Task: estimate the HSE06 hybrid DFT result for the Mn-Fe-Ga compound Mn₂FeGa (F4̄3m, no. 216) (-3% (001) biaxial strain) (remark: doubtful).
Answer: volume 16 Å³ per atom

Q: What does r2SCAN meta-GGA give for PbGe₄SiN₈ (R3m, no. 160)?
A: The mean electron effective mass is 0.29 electron masses.

Task: estimate the optB86b-vdW result for CaNiSi3 (I4mm).
Answer: density of states within about 0.2 eV of the Fermi level 0.297 states/eV per atom

Task: estimate the HSE06 hybrid DFT result for chalcopyrite Ga₀.₅Al₀.₅As.
Answer: calculated band gap 2.1 eV